Formula & Symmetry & System & Theory & Remark & Result \\
\hline
TaSi$_{2}$ (tantalum disilicide) & P6$_{2}$22, No. 180 & substitutional W impurity at the Si site (W$_{\mathrm{Si}}$) & PBEsol on r²SCAN geometries & not checked against measurements & heat of solution of tungsten (references: bulk W and bulk Si) 2.72 eV \\
zinc-blende InP & F-43m & H on P's site, with the pure elements as reservoirs & HSE06 & not checked against measurements & midgap formation energy 2.83 eV; favoured charge state with the Fermi energy at the middle of the band gap 0.00 e; ΔE$_{f}$(q = +2) with the Fermi energy at the VBM 1.43 eV; ΔE$_{f}$(q = 0) with the Fermi energy at the VBM 2.83 eV \\